{"formula": "the Ni adatom on Si-terminated MnP-type NiSi(011)", "case": "ideal cut, lowest-energy termination", "xc": "r²SCAN", "remark": "not checked against measurements; uses lower magnetic states in which it wasn't relaxed", "ν0 across [100] from the Vineyard formula [THz]": 6.1, "abs(ν‡), imaginary mode at the transition state, across [100] [THz]": 2.1}
{"formula": "the Rh adatom on Si-terminated B20 RhSi(111)", "case": "ideal cut, lowest-energy termination", "xc": "r²SCAN", "remark": "not checked against measurements; uses lower magnetic states in which it wasn't relaxed; this ideal face wouldn't be stable in equilibrium", "ν_HTST [THz]": 16, "imaginary-mode frequency magnitude νi at the TS [THz]": 1.6}
{"formula": "the La vacancy on Si-terminated ThSi2-type LaSi2(112)", "case": "ideal cut, lowest-energy termination", "xc": "r²SCAN", "remark": "not checked against measurements; a lower path may exist; this ideal face wouldn't be stable in equilibrium", "ν0 across [1̄10] from the Vineyard formula [THz]": 7.4, "abs(ν‡), imaginary mode at the transition state, across [1̄10] [THz]": 1.1}
{"formula": "Si_ad on Os/Si-terminated OsSi(110) (CsCl prototype)", "case": "bulk-terminated surface", "xc": "r²SCAN", "remark": "not checked against measurements; this ideal face wouldn't be stable in equilibrium; uses lower magnetic states in which it wasn't relaxed", "ν0 along [001] from the Vineyard formula [THz]": 0.70, "size of the imaginary frequency along the reaction coordinate at the transition state, migration along [001] [THz]": 2.6}
{"formula": "Ni adatom on Si-terminated fluorite NiSi2(311)", "case": "most stable bulk-truncated termination", "xc": "r²SCAN", "remark": "not checked against measurements; its lowest form is Ni on Si's site plus Si adatom; a lower path may exist; a lower form of the defect may exist; this ideal face wouldn't be stable in equilibrium", "ν0 across [01̄1] from the Vineyard formula [THz]": 36, "abs(ν‡), imaginary mode at the transition state, across [01̄1] [THz]": 2.0}
{"formula": "Al₈Mo₃", "sg": "No. 12", "case": "Al on Mo's site paired with one Mo vacancy, unit cell angle β = 101°", "xc": "r²SCAN", "remark": "not checked against measurements; a lower path may exist; uses lower magnetic states in which it wasn't relaxed; the path runs obliquely to this direction; an unusually large prefactor, for which the harmonic approximation is untested", "effective attempt frequency from the Vineyard formula, c direction [THz]": 13000}
{"formula": "adsorbed Ti atom on the Si termination of C54 TiSi₂(111)", "case": "top atoms shifted to the lowest form found in the cut's own cell, with a the shortest axis and c the longest", "xc": "r²SCAN", "remark": "not checked against measurements; a lower path may exist; the path runs obliquely to this direction", "ν0 along [1̄10] from the Vineyard formula [THz]": 16, "size of the imaginary frequency along the reaction coordinate at the transition state, migration along [1̄10] [THz]": 3.5}
{"formula": "Hf-site vacancy at the Hf/Si-terminated surface of the CuAl₂-type Hf₂Si(101) slab", "case": "most stable bulk-truncated termination", "xc": "r²SCAN", "remark": "not checked against measurements; may include the magnetism of the slab's underside; uses lower magnetic states in which it wasn't relaxed; this ideal face wouldn't be stable in equilibrium; the path runs obliquely to this direction", "ν0 across [1̄1̄1] from the Vineyard formula [THz]": 35, "abs(ν‡), imaginary mode at the transition state, across [1̄1̄1] [THz]": 1.4}
{"formula": "Si vacancy on the Si-terminated (010) surface of CrB-type ZrSi", "case": "most stable bulk-truncated termination", "xc": "r²SCAN", "remark": "not checked against measurements", "ν0 across [001] from the Vineyard formula [THz]": 8.8, "abs(ν‡), imaginary mode at the transition state, across [001] [THz]": 4.2}
{"formula": "Al vacancy on Al/Ta-terminated D022 Al3Ta(112)", "case": "bulk-terminated surface", "xc": "r²SCAN", "remark": "not checked against measurements; its lowest form is Ta vacancy plus Ta on Al's site", "ν0 along [111̄] from the Vineyard formula [THz]": 13, "size of the imaginary frequency along the reaction coordinate at the transition state, migration along [111̄] [THz]": 4.1}
{"formula": "surface monovacancy on fcc Cu(110)", "case": "bulk-terminated surface", "xc": "r²SCAN", "remark": "not checked against measurements", "ν0 along [1̄10] from the Vineyard formula [THz]": 6.4, "size of the imaginary frequency along the reaction coordinate at the transition state, migration along [1̄10] [THz]": 2.4}
{"formula": "the Cu adatom on Al/Cu-terminated C2/m CuAl(20-1)", "case": "ideal cut, cell with β = 125°", "xc": "r²SCAN", "remark": "not checked against measurements; a lower form of the defect may exist; another, rearranged cut of this plane is lower; this ideal face wouldn't be stable in equilibrium", "ν0 along [01̄0] from the Vineyard formula [THz]": 8.0, "size of the imaginary frequency along the reaction coordinate at the transition state, migration along [01̄0] [THz]": 1.2}
{"formula": "adatom of palladium on the Pd-terminated (112̄0) facet of Pd₂Si in the Fe₂P structure", "case": "most stable bulk-truncated termination", "xc": "r²SCAN", "remark": "not checked against measurements; the vibrations may not be converged with the k-points; a lower path may exist; this ideal face wouldn't be stable in equilibrium; the crystal distorts easily, so it may depend on the cell; may be far off, as the crystal is nearly unstable; an unusually small prefactor, for which the harmonic approximation is untested", "ν0 across [001] from the Vineyard formula [THz]": 0.041}
{"formula": "the Ca adatom on Ca-terminated C15 Al2Ca(311)", "case": "ideal cut, lowest-energy termination", "xc": "r²SCAN", "remark": "not checked against measurements; uses lower magnetic states in which it wasn't relaxed; this ideal face wouldn't be stable in equilibrium", "ν0 along [01̄1] from the Vineyard formula [THz]": 18, "size of the imaginary frequency along the reaction coordinate at the transition state, migration along [01̄1] [THz]": 1.0}
{"formula": "tantalum vacancy on the (112̄0)-oriented surface of C40-structured TaSi₂ terminated by both Si and Ta atoms", "case": "most stable bulk-truncated termination", "xc": "r²SCAN", "remark": "not checked against measurements; a lower path may exist; a lower form of the defect may exist; this ideal face wouldn't be stable in equilibrium", "ν0 along [001] from the Vineyard formula [THz]": 1400, "size of the imaginary frequency along the reaction coordinate at the transition state, migration along [001] [THz]": 2.0}
{"formula": "the Ru vacancy on Si-terminated CsCl-type RuSi(210)", "case": "ideal cut, lowest-energy termination", "xc": "r²SCAN", "remark": "not checked against measurements; this ideal face wouldn't be stable in equilibrium", "ν0 along [001] from the Vineyard formula [THz]": 61, "size of the imaginary frequency along the reaction coordinate at the transition state, migration along [001] [THz]": 1.8}
{"formula": "the Al adatom on Al-terminated D023 Al3Zr(112)", "case": "ideal cut, lowest-energy termination", "xc": "r²SCAN", "remark": "not checked against measurements; may include the magnetism of the slab's underside", "ν0 along [1̄10] from the Vineyard formula [THz]": 66, "size of the imaginary frequency along the reaction coordinate at the transition state, migration along [1̄10] [THz]": 0.9}
{"formula": "the Al adatom on Al-terminated Os2Al3-type Ru2Al3(001)", "case": "ideal cut, lowest-energy termination", "xc": "r²SCAN", "remark": "not checked against measurements; uses lower magnetic states in which it wasn't relaxed", "ν_HTST [THz]": 0.76, "imaginary-mode frequency magnitude νi at the TS [THz]": 0.4}
{"formula": "V_Ru on hcp Ru(101̄2)", "case": "most stable bulk-truncated termination", "xc": "r²SCAN", "remark": "not checked against measurements; uses lower magnetic states in which it wasn't relaxed", "ν0 across [010] from the Vineyard formula [THz]": 120, "abs(ν‡), imaginary mode at the transition state, across [010] [THz]": 3.0}
{"formula": "Al-site vacancy at the Al/Ni-terminated surface of the CsCl-type NiAl(211) slab", "case": "bulk-terminated surface", "xc": "r²SCAN", "remark": "not checked against measurements", "ν0 along [011̄] from the Vineyard formula [THz]": 52, "size of the imaginary frequency along the reaction coordinate at the transition state, migration along [011̄] [THz]": 2.8}
{"formula": "Ir-site vacancy at the Ir/Si-terminated surface of the MnP-type IrSi(010) slab", "case": "bulk-terminated surface", "xc": "r²SCAN", "remark": "not checked against measurements; the perfect crystal would probably distort at 0 K; a lower path may exist; this ideal face wouldn't be stable in equilibrium; the crystal distorts easily, so it may depend on the cell", "ν0 across [100] from the Vineyard formula [THz]": 7.0, "abs(ν‡), imaginary mode at the transition state, across [100] [THz]": 2.5}
{"formula": "Al vacancy on Al-terminated θ-CuAl2(211)", "case": "most stable bulk-truncated termination", "xc": "r²SCAN", "remark": "not checked against measurements; this ideal face wouldn't be stable in equilibrium", "ν0 across [1̄11] from the Vineyard formula [THz]": 14, "abs(ν‡), imaginary mode at the transition state, across [1̄11] [THz]": 2.5}
{"formula": "adsorbed Si atom on the mixed Si–Zr termination of C49-type ZrSi₂(001)", "case": "bulk-terminated surface", "xc": "r²SCAN", "remark": "not checked against measurements; uses lower magnetic states in which it wasn't relaxed; this ideal face wouldn't be stable in equilibrium", "ν0 along [100] from the Vineyard formula [THz]": 11, "size of the imaginary frequency along the reaction coordinate at the transition state, migration along [100] [THz]": 2.4}
{"formula": "the Mo vacancy on Mo/Si-terminated A15 Mo3Si(211)", "case": "ideal cut, lowest-energy termination", "xc": "r²SCAN", "remark": "not checked against measurements; a lower path may exist; this ideal face wouldn't be stable in equilibrium", "ν0 along [011̄] from the Vineyard formula [THz]": 13, "size of the imaginary frequency along the reaction coordinate at the transition state, migration along [011̄] [THz]": 2.6}